Q: What does DFT (LDA) give for a 3-layer stack of WS2 in AbA BcB CaC stacking (sites lettered from the bottom, anions in capitals, in an applied vertical field D/ε0, positive upward, atoms held fixed) (remark: not checked against measurements)?
A: The calculated band gap under an applied electric field of -2 V/nm is 1.098 eV, the calculated band gap under an applied electric field of -1 V/nm is 1.117 eV, the calculated band gap under an applied electric field of -0.4 V/nm is 1.110 eV, the calculated band gap under an applied electric field of 0 V/nm is 1.098 eV, the calculated band gap under an applied electric field of 0.4 V/nm is 1.080 eV and the calculated band gap under an applied electric field of 1 V/nm is 1.044 eV.